Computed values

Task: estimate the CCSD(T)//PBE0-D3(BJ) result for the gas-phase reaction SbH2(NMe2) → SbH3 + MeN=CH2 (remark: not checked against measurements).
Answer: ΔH‡ (298 K), one step 287.0 kJ mol⁻¹